Computed values

The (0001) surface plane of TmCo3B2 [No. 191] (terminated by 3 Co over TmB2) was studied in r2SCAN meta-GGA, where its workfunction equals 4.62 eV.
Within r2SCAN meta-GGA, the (1 1 0) surface plane of Ti5GaSb2 [No. 140] (terminated by 2 Ti over Sb) is found to have a workfunction of 3.83 eV.
Within r2SCAN meta-GGA, the (10-11) surface plane of ScFe6Ge4 [No. 166] (terminated by FeGe over Ge) is found to have a workfunction of 4.58 eV.
The (1 1 0) surface plane of Y4CS2 [No. 65] (terminated by a half layer of S over 2 Y) was studied in r2SCAN meta-GGA, where its workfunction equals 4.19 eV.
The (1 1 0) surface plane of Sc2SiS [No. 63] (terminated by Sc over S, Sc and Si) was studied in r2SCAN meta-GGA, where its workfunction equals 2.65 eV.
Within r2SCAN+rVV10, the (1 0 1) surface plane of digallium triselenide [No. 109] (terminated by a half layer of Ga over Se) is found to have a workfunction of 5.29 eV.
The (1 1 1) surface plane of lanthanum nickel carbide [No. 38] (terminated by C over C and La) was studied in r2SCAN meta-GGA, where its workfunction equals 2.70 eV.
The (10-10) surface of CaNi2Si [P63/mmc] (ending in 2 Si over CaNi2) was studied in r2SCAN meta-GGA, where its workfunction equals 4.46 eV.
Within r2SCAN meta-GGA, the (10-11) surface plane of IrGe4 [No. 152] (terminated by 4 Ge over Ge) is found to have a workfunction of 4.75 eV.
The (3 3 1) surface plane of Cu3AsO4 [No. 215] (terminated by 2 O over CuAs (out of Cu3As) and O) was studied in r2SCAN meta-GGA, where its workfunction equals 4.88 eV.
Within r2SCAN meta-GGA, the (0001) surface plane of Ti5C4O [No. 166] (terminated by a half layer of O over Ti) is found to have a workfunction of 4.47 eV.
The (0 1 1) surface plane of Ba2SrPt [No. 52] (terminated by a half layer of Sr over Ba) was studied in r2SCAN meta-GGA, where its workfunction equals 2.40 eV.
The (1 0 1) surface plane of TaNb5Sb2 [No. 115] (terminated by 2 Sb over TaNb) was studied in r2SCAN meta-GGA, where its workfunction equals 4.43 eV.
Within r2SCAN meta-GGA, the (0 1 1) surface plane of Ti6Mn5Si [No. 59] (terminated by Si over 2 Ti) is found to have a workfunction of 3.81 eV.
Within r2SCAN meta-GGA, the (1 1 0) surface plane of LaRhSi [No. 198] (terminated by La over LaRhSi) is found to have a workfunction of 2.64 eV.
Within r2SCAN meta-GGA, the (111) surface of half-Heusler MgPdSb [F-43m] (ending in Sb over Pd) is found to have a workfunction of 4.85 eV.
The (0 1 0) surface plane of Cr2IrB2 [No. 58] (terminated by B over Ir) was studied in r2SCAN meta-GGA, where its workfunction equals 5.25 eV.
Within r2SCAN meta-GGA, the (1 0 0) surface plane of beta-Y5Mg24 (terminated by 2 Mg over 2 Y) is found to have a workfunction of 3.45 eV.
The (0 0 1) surface plane of Lu2BiO2 [No. 139] (terminated by Lu over 2 O) was studied in r2SCAN meta-GGA, where its workfunction equals 4.12 eV.
The (101) surface of Sc3Zn5 [I4/mmm] (ending in Zn over Sc) was studied in r2SCAN meta-GGA, where its workfunction equals 3.36 eV.
The (1 2 1) surface plane of Co4Pt [No. 87] (terminated by Co4Pt over Co4Pt) was studied in r2SCAN meta-GGA, where its workfunction equals 5.01 eV.
Within r2SCAN meta-GGA, the (0 0 1) surface plane of CeAu4Si2 [No. 65] (terminated by Au2Si2 over CeAu2) is found to have a workfunction of 5.02 eV.
Within r2SCAN+rVV10, the (1 0 1) surface plane of La2Bi [No. 139] (terminated by a half layer of La over La and Bi) is found to have a workfunction of 2.75 eV.
Within r2SCAN meta-GGA, the (11-20) surface of ScPtIn [P-62m] (ending in Sc over 3 Pt) is found to have a workfunction of 3.94 eV.